Calculated properties

crystal  case  theory  remark  two-body interaction energy at 1.4 Å separation [eV]  two-body interaction energy at 1.5 Å separation [eV]  two-body interaction energy at 1.6 Å separation [eV]  two-body interaction energy at 1.8 Å separation [eV]  two-body interaction energy at 2 Å separation [eV]  two-body interaction energy at 2.2 Å separation [eV]
an isolated pair of neutral Li and Mo atoms  lowest electronic state found, relative to the separate atoms  scalar-relativistic LDA  not checked against measurements  4.713  3.499  2.496  0.811  -0.293  -0.914